Computed values

1. Zn/Hf co-doped zinc-blende Al0.75Sc0.25N (2.08% Zn and 2.08% Hf, as fractions of cation sites), stress-free, one quasi-random Al34Sc12HfZnN48 cell: HSE06 on r2SCAN+rVV10 geometries (remark: this method missed its lab check) calculated band gap (counting any defect levels) 3.54 eV
2. anatase TiO2 with 1 Zn for Ti and 1 interstitial Zn in 16 formula units, lowest arrangement found, stress-free, space group Pmm2: HSE06 on r2SCAN+rVV10 geometries (remark: not checked against measurements; functionals give different space groups) calculated band gap 3.50 eV
3. Zn-Sn co-doped wurtzite AlN with 4.17% Zn and 4.17% Sn on the cation sites, stress-free, one quasi-random Al44Zn2Sn2N48 cell, uniform polarization reversal through the layered hexagonal structure: HSE06 on r2SCAN+rVV10 geometries calculated band gap (at the transition state) 3.99 eV
4. N-substituted SrZrO3 perovskite (2 N replacing O, 1 O vacancy, 8-f.u. cell), lowest arrangement found, stress-free, space group P1: HSE06 on r2SCAN+rVV10 geometries (remark: not checked against measurements) calculated band gap 3.64 eV
5. non-polar orthorhombic (Pbcn) HfO2 with Y on 6.25% of the cation sites and Nb on 6.25% of the cation sites, clamped to the polar phase's (001) plane at 0% biaxial strain, in its own lowest orientation, one quasi-random Hf28Y2Nb2O64 cell: HSE06 on r2SCAN+rVV10 geometries (remark: not checked against measurements) calculated band gap (counting any defect levels) 5.08 eV
6. layered hexagonal Al0.75Sc0.25N alloyed with Ca and Zr (8.33% and 8.33% of the cation sublattice, respectively), flat layers imposed, stress-free, one quasi-random Al28Sc12Zr4Ca4N48 cell: r2SCAN+rVV10 (remark: the same calculation in HSE06 missed its lab check) calculated band gap (counting any defect levels) 1.64 eV
7. Hf0.5Zr0.5O2:(Ba,W) in the polar Pca2₁ phase, on 3.12% and 3.12% of cation sites respectively, stress-free, one quasi-random Hf15Zr15BaWO64 cell, lowest unconstrained path found for polarization reversal in 32 formula units: HSE06 on r2SCAN+rVV10 geometries calculated band gap (at the transition state) 4.30 eV
8. o-HfO2 (Pbcn), clamped to the polar phase's (101) plane at +3% biaxial strain, in its own lowest orientation: DFT-LDA (remark: not checked against measurements) calculated band gap 4.91 eV
9. Mg-Zr co-doped wurtzite AlN with 8.33% Mg and 8.33% Zr on the cation sites, (0001) film at -1% biaxial strain, one quasi-random Al40Mg4Zr4N48 cell, uniform polarization reversal through the layered hexagonal structure: HSE06 on r2SCAN+rVV10 geometries calculated band gap (at the transition state) 2.75 eV
10. lanthanum-doped ZrO2 in the polar Pca2_1 phase, La on 6.25% of cation sites with compensating V_O on 1.56% of O sites, clamped to the polar phase's (111) plane at -2% biaxial strain, in its own lowest orientation, one quasi-random Zr30La2O63 cell: r2SCAN meta-GGA (remark: not checked against measurements) calculated band gap (counting any defect levels) 4.05 eV
11. HfO2:(Si,Sn) in the polar Pca2₁ phase, on 3.12% and 3.12% of cation sites respectively, stress-free, one quasi-random Hf30SiSnO64 cell, uniform polarization reversal through the tetragonal structure: HSE06 on r2SCAN+rVV10 geometries (remark: the tetragonal structure is distorted) calculated band gap (at the transition state) 5.67 eV
12. Mg-Ge co-doped wurtzite AlN with 4.17% Mg and 4.17% Ge on the cation sites, stress-free, one quasi-random Al44Mg2Ge2N48 cell, lowest unconstrained path found for polarization reversal in 48 formula units: HSE06 on r2SCAN+rVV10 geometries calculated band gap (at the transition state) 4.76 eV
13. Sr,Ta co-doped antipolar orthorhombic Pbca ZrO2 with 6.25% Sr and 12.5% Ta on the cation sites, stress-free, one quasi-random Zr26Ta4Sr2O64 cell: HSE06 on r2SCAN+rVV10 geometries (remark: not checked against measurements) calculated band gap (counting any defect levels) 4.59 eV